According to ωB97M-V//r²SCAN+rVV10, the reaction InI2* + F* → In vacancy + InFI2(g) at a top In atom (originally bonded to 6 F) on (01-12) InF3 (cell area 1.17 nm²) (remark: not checked against measurements; a state may be metastable) has an etch product desorption energy of 3.48 eV.